{"compound": "am-InGaZnO4 with a surface OH concentration of 6.9 per nm²", "system": "surface O atom (bonded to 2 H and In; donating an H bond to O; 0.2 Å above the adsorbate-free surface's top heavy atom) beside reacted H2S (split into SH (on Zn) and H (on O)), 0.86 nm⁻² coverage", "method": "r²SCAN+rVV10", "remark": "one small patch, and a learned potential made the glass; the surface is metastable, as it has a lower form; other products may be lower", "shortest bond length O-H [Å]": 0.97, "longest bond length O-H [Å]": 1.03, "bond length O-In [Å]": 2.21, "hydrogen-bond length from H to its acceptor (donated to O) [Å]": 1.56}
{"compound": "OH-terminated m-HfO2(-111) (terminal OH: 2.3 nm⁻², bridging OH: 2.3 nm⁻²)", "system": "surface O atom (bonded to 2 H and Hf; donating an H bond to O; 0.1 Å above the adsorbate-free surface's top heavy atom) beside reacted HI (split into I (on Hf) and H (on O)), 0.76 nm⁻² coverage", "method": "r²SCAN+rVV10", "remark": "other products may be lower", "shortest bond length O-H [Å]": 0.96, "longest bond length O-H [Å]": 1.00, "bond length O-Hf [Å]": 2.24, "hydrogen-bond length from H to its acceptor (donated to O) [Å]": 1.70}
{"compound": "(0001)-oriented wurtzite-phase ZnO, surface-hydroxylated to 5.6 bridging OH groups/nm²", "system": "surface O atom (bonded to 2 H and Zn; donating an H bond to O, donating an H bond to S; 0.6 Å above the adsorbate-free surface's top heavy atom) beside reacted EtSH (split into C2H5S (on Zn) and H (on O)), 0.92 nm⁻² coverage", "method": "r²SCAN+rVV10", "remark": "the slab has an unscreened polarization field; other products may be lower", "shortest bond length O-H [Å]": 0.99, "longest bond length O-H [Å]": 1.00, "bond length O-Zn [Å]": 2.05, "hydrogen-bond length from H to its acceptor (donated to O) [Å]": 1.67, "hydrogen-bond length from H to its acceptor (donated to S) [Å]": 2.18}
{"compound": "am-Al2O3 with a surface OH concentration of 7.2 per nm²", "system": "surface O atom (bonded to 2 H and Al; donating an H bond to O; level with the adsorbate-free surface's top heavy atom) beside reacted HCOOH (split into CHO2 (on Al) and H (on O)), 0.90 nm⁻² coverage", "method": "r²SCAN+rVV10", "remark": "one small patch, and a learned potential made the glass; the surface is metastable, as it has a lower form; other products may be lower", "shortest bond length O-H [Å]": 0.96, "longest bond length O-H [Å]": 1.06, "bond length O-Al [Å]": 1.84, "hydrogen-bond length from H to its acceptor (donated to O) [Å]": 1.42}
{"compound": "AlN(0001) slab with a mixed top termination of 75% Al–OH and 25% Al–H2O", "system": "surface O atom (bonded to 2 H and Al; donating an H bond to Cl, donating an H bond to O; level with the adsorbate-free surface's top heavy atom) beside intact adsorbed HfCl4, 1.00 nm⁻² coverage", "method": "r²SCAN+rVV10", "remark": "the slab has an unscreened polarization field; the surface is metastable, as it has a lower form; at best metastable, as a reacted form is lower; a bond of the surface opens", "shortest bond length O-H [Å]": 1.00, "longest bond length O-H [Å]": 1.04, "bond length O-Al [Å]": 1.80, "hydrogen-bond length from H to its acceptor (donated to Cl) [Å]": 1.96, "hydrogen-bond length from H to its acceptor (donated to O) [Å]": 1.51}
{"compound": "(-111)-oriented monoclinic ZrO2 after surface hydroxylation (4.5 × 10¹⁴ OH/cm² in bridging sites)", "system": "surface O atom (bonded to 2 H and Zr; donating an H bond to O; 0.9 Å above the adsorbate-free surface's top heavy atom) beside reacted acetic acid (split into C2H3O2 (on Zr) and H (on O)), 0.75 nm⁻² coverage", "method": "r²SCAN+rVV10", "remark": "other products may be lower", "shortest bond length O-H [Å]": 0.97, "longest bond length O-H [Å]": 1.00, "bond length O-Zr [Å]": 2.27, "hydrogen-bond length from H to its acceptor (donated to O) [Å]": 1.66}